Calculated properties

Sc6AlSn (P4/mmm), Cd substituting for Sn, 1 in 4 by r2SCAN meta-GGA -> density of states within about 0.4 eV of the Fermi energy 1.377 states/eV per atom
Sr2In3 (C2/m), Hg(In) center (9-fold site), 1 in 18 by HSE06 hybrid DFT -> density of states within about 0.4 eV of the Fermi energy 0.604 states/eV per atom
Sc2InAlC (P4/mmm) by WC -> density of states within about 0.4 eV of the Fermi energy 0.277 states/eV per atom
TiNb3Ni4 (I4mm) by DFT (PBEsol) -> density of states within about 0.4 eV of the Fermi energy 0.662 states/eV per atom, VRH shear modulus G 75.31 GPa, VRH Young's modulus 200.7 GPa, maximum zone-centre phonon frequency ω_max of the modelled cell 269.3 cm⁻¹, alloy formation enthalpy from the P4/nmm parent compounds TiNi and NbNi -30.79 meV atom⁻¹, Poisson's ratio (Voigt–Reuss–Hill average) 0.332
Mg3NbFe8 (Cm), Pt(Fe) center (site 3 of 4), 1 in 24 by DFT (PBEsol) -> density of states within about 0.4 eV of the Fermi energy 0.901 states/eV per atom, spin polarisation near the Fermi level -7.31 %, total spin magnetic moment of the cell 36.06 Bohr magnetons, maximum local spin moment 1.853 Bohr magnetons
Pt3Cu5 (Cmmm), Cu(Pt)^{0} center (next to 10 Cu and 2 Pt), 32-atom cell by r²SCAN+rVV10+SOC -> density of states within about 0.4 eV of the Fermi energy 0.599 states/eV per atom
TiTaGe (P-62m) by DFT-LDA -> density of states within about 0.4 eV of the Fermi energy 0.772 states/eV per atom
ScPt9Sn2 (P4/mmm), V(Pt)^{0} center (site 4 of 4), 24-atom cell by HSE06 hybrid DFT -> density of states within about 0.4 eV of the Fermi energy 0.352 states/eV per atom
Ti2IrCo2PtAl2 (P-4m2) by r2SCAN meta-GGA -> density of states within about 0.4 eV of the Fermi energy 0.298 states/eV per atom, spin polarisation near the Fermi level 94.62 %, maximum local spin moment 1.528 Bohr magnetons
CoPtGeSi (Pmc21) by HSE06 hybrid DFT -> density of states within about 0.4 eV of the Fermi energy 0.137 states/eV per atom
Zr6CuSb2 (P-62m), In(Sb) center, 25% In by DFT (PBEsol) -> density of states within about 0.4 eV of the Fermi energy 0.976 states/eV per atom
TiRhP (P31m) by r2SCAN meta-GGA -> density of states within about 0.4 eV of the Fermi energy 0.612 states/eV per atom
Hf3Ti2C2N3 (R-3m), V(Hf)^{0} center (next to 6 N), 40-atom cell by DFT (PBEsol) -> density of states within about 0.4 eV of the Fermi energy 0.244 states/eV per atom
Y3ScPt12 (P4/mmm), Zr(Y) center (site 2 of 2), 1 in 6 by DFT (PBEsol) -> density of states within about 0.4 eV of the Fermi energy 0.578 states/eV per atom
Mg3Y3Au2Ga (P-62m), Au(Y)^{0} center, 27-atom cell by rev-vdW-DF2 -> density of states within about 0.4 eV of the Fermi energy 0.606 states/eV per atom
CrNbCN (R3m), Nb(Cr)^{0} center, 28-atom cell by r2SCAN meta-GGA -> density of states within about 0.4 eV of the Fermi energy 0.325 states/eV per atom, spin polarisation near the Fermi level -2.13 %, total spin magnetic moment of the cell 10.23 Bohr magnetons, maximum local spin moment 2.133 Bohr magnetons
Ti2Ag (I4/mmm), Fe(Ti) center, 1 in 18 by DFT (PBEsol) -> density of states within about 0.4 eV of the Fermi energy 0.876 states/eV per atom, spin polarisation near the Fermi level -1.28 %, total spin magnetic moment of the cell 3.167 Bohr magnetons, maximum local spin moment 2.383 Bohr magnetons
La2CrAl3 (P63/mmc) by N12 -> density of states within about 0.4 eV of the Fermi energy 0.801 states/eV per atom, spin polarisation near the Fermi level -7.71 %, maximum local spin moment 2.752 Bohr magnetons
Sc2Ir2O7 (Fd-3m), V(O)^{0} center (next to 4 Sc), 44-atom cell by r²SCAN+D3(BJ)-ATM -> density of states within about 0.4 eV of the Fermi energy 0.538 states/eV per atom
Ca3Pd2In3Ge (P31m), Ca(i)^{0} center, 27-atom cell by DFT (PBEsol) -> density of states within about 0.4 eV of the Fermi energy 0.431 states/eV per atom
V4AuCuC2 (P-6m2) by HSE06 hybrid DFT -> density of states within about 0.4 eV of the Fermi energy 0.468 states/eV per atom
Cu3AsTe4 (I-42m), Ge(As) center, 1 in 4 by r²SCAN+SOC -> density of states within about 0.4 eV of the Fermi energy 0.352 states/eV per atom
NbTi2Si3C6 (P3m1), Sc(Ti) center (site 1 of 2), 1 in 6 by DFT (PBEsol) -> density of states within about 0.4 eV of the Fermi energy 0.197 states/eV per atom
Z-phase TaCrN by HSE06 hybrid DFT -> density of states within about 0.4 eV of the Fermi energy 0.272 states/eV per atom